Simulation summary

According to LDA+U, by the generalised Bloch theorem, O5RhSr2 (Pna21) has a period of the spin spiral, by the generalised Bloch theorem of 9 Å.
At the LDA+U, by the generalised Bloch theorem level, Mn3O6W (R-3) (remark: with a gain too small to trust) shows a period of the spin spiral, by the generalised Bloch theorem of 21 Å.
At the LDA+U, by the generalised Bloch theorem level, Cu2O3Ra (I41/amd) shows a period of the spin spiral, by the generalised Bloch theorem of 10 Å.
According to LDA+U, by the generalised Bloch theorem, AsF5MnSr3 (R-3m) has a period of the spin spiral, by the generalised Bloch theorem of 15 Å.